Computed values

* Pb2SnHfO6 (space group P4/mmm): SevenNet-0 (machine-learned potential) average volume per atom 14 Å³ per atom